Calculated properties

[DFT-r2SCAN] Mo3Al (#223), Si solute, element-rich limits at μ_i = μ_i(pure element) or where a vacancy formation energy reaches zero, other compounds neglected (remark: this method missed its lab check; this route is in doubt): equilibrium activation energy of diffusion by Mo vacancies, from its most stable site (Mo-rich) = 7.35 eV, equilibrium activation energy of diffusion by Mo vacancies, from its most stable site (Al-rich) = 5.64 eV
[PBEsol on r²SCAN geometries] molybdenum phosphide (#187), La solute, element-rich limits at μ_i = μ_i(pure element) or where a vacancy formation energy reaches zero, other compounds neglected (remark: the same calculation in r2SCAN missed its lab check; this route is in doubt): equilibrium activation energy of diffusion by Mo vacancies, from its most stable site (Mo-rich) = 6.06 eV, equilibrium activation energy of diffusion by Mo vacancies, from its most stable site (P-rich) = 4.53 eV
[optB86b-vdW on r²SCAN geometries] molybdenum mononitride (#62), Li solute, element-rich limits at μ_i = μ_i(pure element) or where a vacancy formation energy reaches zero, other compounds neglected (remark: the same calculation in r2SCAN missed its lab check; the perfect host can distort, which makes this less sure; this route is in doubt): equilibrium activation energy of diffusion by Mo vacancies, from its most stable site (Mo-rich) = 3.76 eV, equilibrium activation energy of diffusion by Mo vacancies, from its most stable site (N-rich) = 2.69 eV
[DFT-r2SCAN] dimolybdenum carbide (#60), Mn solute, element-rich limits at μ_i = μ_i(pure element) or where a vacancy formation energy reaches zero, other compounds neglected (remark: this method missed its lab check; this route is in doubt): equilibrium activation energy of diffusion by Mo vacancies, from its most stable site (Mo-rich) = 4.95 eV, equilibrium activation energy of diffusion by Mo vacancies, from its most stable site (C-rich) = 4.69 eV